Calculated properties

| formula | system | method | remark | electronic reaction energy [eV] | reaction free energy with each gas at 1 bar (200 °C) [eV] | reaction free energy with each gas at 1 bar (300 °C) [eV] | reaction free energy with each gas at 1 bar (400 °C) [eV] |
|---|---|---|---|---|---|---|---|
| reaction 3 MoO2I2(g) + SiH(CH3)3(g) → Mo(s) + 2 MoOI3(g) + SiO(g) + 3 CO(g) + 5 H2(g) | - | r2SCAN+rVV10//rev-vdW-DF2 | this method missed its lab check, putting depositions too far uphill | 9.81 | 4.30 | 3.36 | 2.41 |
| reaction Ru(CH2CHCH2)2(cod)(g) + 3 CH3CH2OH(g) → Ru(s) + 14/3 CH3CHCH2(g) + 3 CH3CHO(g) | cod: 1,5-cyclooctadiene | optB88-vdW//rev-vdW-DF2 | this method missed its lab check, putting depositions too far uphill | 1.10 | -3.14 | -3.92 | -4.69 |
| the reaction NbCp(CO)4(g) + 2 SiCl4(g) + 29/6 H2(g) → NbSi2(s) + 5/3 CH3CCH(g) + 4 CO(g) + 8 HCl(g) | - | optB88-vdW//rev-vdW-DF2 | this method missed its lab check, putting depositions too far uphill | 10.91 | 6.19 | 5.24 | 4.30 |
| reaction Ir(Me-amd)(CO)2(g) + 1/4 O2(g) → Ir(s) + CH3NC(CH3)NCH2(g) + 2 CO(g) + 1/2 H2O(g) | Me-amd: N,N'-dimethylacetamidinate | optB88-vdW//rev-vdW-DF2 | this method missed its lab check, putting depositions too far uphill | 1.36 | -0.34 | -0.66 | -0.97 |
| reaction MoH2Cp2(g) + 2 SiH3CH3(g) → MoSi2(s) + 6 C2H2(g) + 6 H2(g) | - | RPBE//rev-vdW-DF2 | this method missed its lab check, putting depositions too far uphill | 12.05 | 5.03 | 3.77 | 2.50 |
| the reaction 5 Al(CH3CH(CH2)CH3)3(g) + TiCpCl3(g) → Al3Ti(s) + AlCp(g) + AlCl3(g) + 15 CH3C(CH2)CH3(g) + 15/2 H2(g) | - | RPBE//rev-vdW-DF2 | this method missed its lab check, putting depositions too far uphill | 7.56 | -7.59 | -10.27 | -12.96 |
| reaction Ti(CH3CH(CH3)O)4(g) + 5/2 [AlH(CH3)2]2(g) → TiAl(s) + 4 Al(CH3CH(CH3)O)(CH3)2(g) + 3/2 H2(g) + 2 CH4(g) | - | RPBE//rev-vdW-DF2 | this method missed its lab check, putting depositions too far uphill | -0.07 | -2.77 | -3.33 | -3.88 |
| overall reaction Ti(C6H6)2(g) + (2/3) Si3H8(g) = TiSi2(s) + 2 C6H6(g) + (8/3) H2(g) | - | r2SCAN+rVV10//rev-vdW-DF2 | this method missed its lab check, putting depositions too far uphill | -1.93 | -3.54 | -3.85 | -4.17 |
| the reaction Ni(dmap)2(g) + 2 SiH3CH3(g) → NiSi2(s) + CH3N(CH3)CH2C(CH3)O(g) + CH3NCH2(g) + HCHO(g) + C2H2(g) + 5 H2(g) + 2 CH3(g) | dmap: 1-dimethylamino-2-propoxide | rev-vdW-DF2 | this method missed its lab check, putting depositions too far uphill | 8.55 | 1.69 | 0.49 | -0.72 |
| reaction Rh(C2H4)2(acac)(g) + 7 O2(g) → Rh(s) + 7 CO2(g) + 2 CO(g) + 15/2 H2(g) | acac: acetylacetonate | RPBE//rev-vdW-DF2 | this method missed its lab check, putting depositions too far uphill | -24.75 | -31.04 | -32.07 | -33.12 |
| the reaction TaCl5(g) + 9/2 SiH3N(CH3)2(g) → TaSi2(s) + 9/2 CH3NCH2(g) + 5/2 SiCl2(g) + 9 H2(g) | - | optB88-vdW//rev-vdW-DF2 | this method missed its lab check, putting depositions too far uphill | 8.92 | 1.33 | 0.00 | -1.35 |
| reaction Ni(CH2CHCH2)Cp(g) + SiH3N(CH3)2(g) → NiSi(s) + 8/5 CpH(g) + CH3NCH2(g) + 11/5 H2(g) | - | optB88-vdW//rev-vdW-DF2 | this method missed its lab check, putting depositions too far uphill | 0.20 | -1.75 | -2.09 | -2.43 |
| reaction Ni2Si(s) + SiH4(g) → 2 NiSi(s) + 2 H2(g) | - | optB88-vdW//rev-vdW-DF2 | not checked against measurements | -0.48 | -0.97 | -1.06 | -1.16 |
| reaction 2 NiCp2(g) + SiH3N(CH3)2(g) → Ni2Si(s) + 4 CpH(g) + CH3NCH2(g) | - | optB88-vdW//rev-vdW-DF2 | this method missed its lab check, putting depositions too far uphill | -1.96 | -3.31 | -3.60 | -3.87 |
| reaction 2 TiSi(s) + SiH2Cl2(g) → 3/2 TiSi2(s) + 1/2 TiCl4(g) + H2(g) | - | RPBE//rev-vdW-DF2 | this method missed its lab check, putting depositions too far uphill | -0.28 | -0.55 | -0.60 | -0.65 |
| reaction Ir(EtCp)(CO)2(g) → Ir(s) + 23/4 C(s) + CO2(g) + 9/4 CH4(g) | - | RPBE//rev-vdW-DF2 | this method missed its lab check, putting depositions too far uphill | -2.79 | -4.00 | -4.22 | -4.43 |